Computed values

- monoclinic Cd3Sn3BiAs2Sb3 (space group Cm): HISS CdSnAsSb–CdSnBiSb mixing energy (R3m endmembers as reference) -2.803 meV atom⁻¹
- Cd3Sn3Bi2AsSb3 (space group Cm): r2SCAN+SOC (remark: doubtful: it includes the strain energy of another functional's geometry) CdSnAsSb–CdSnBiSb mixing energy (R3m endmembers as reference) 1.216 meV atom⁻¹